Computed values

Within r²SCAN+rVV10, a single Ru adatom on Ru(0001) with Ta in a quarter of its top layer (remark: this method missed its lab check on metal adatoms; functionals disagree on its spin; the added element's arrangement is assumed) is found to have an adsorption energy from the free atom (negative if bound) of -5.568 eV.
Within GGA-PBEsol, a Cu self-adatom on Cu(100) in the presence of 0.25 ML S (remark: the same calculation in r2SCAN+rVV10 missed its lab check on metal adatoms; the added element's arrangement is assumed) is found to have an adsorption energy from the free atom (negative if bound) of -3.442 eV.
Within RPBE, a single Ir adatom on W(211) (remark: the same calculation in r2SCAN+rVV10 missed its lab check on metal adatoms) is found to have an adsorption energy from the free atom (negative if bound) of -7.041 eV.
a single Mo adatom on Mo(110) with the in-plane lattice compressed by 3% in both directions was studied in RPBE (remark: the same calculation in r2SCAN+rVV10 missed its lab check on metal adatoms), where its adsorption energy from the free atom (negative if bound) equals -4.614 eV.
a single Co adatom on Co(0001) with Al in a quarter of its top layer was studied in RPBE (remark: the same calculation in r2SCAN+rVV10 missed its lab check on metal adatoms; the added element's arrangement is assumed), where its adsorption energy from the free atom (negative if bound) equals -3.475 eV.
a single Ir adatom on F-terminated Si(111) (one F per surface Si atom) was studied in GGA-PBEsol (remark: the same calculation in r2SCAN+rVV10 missed its lab check on metal adatoms; it lies within the top layers, so is no ordinary adatom; an idealized termination), where its adsorption energy from the free atom (negative if bound) equals -7.016 eV.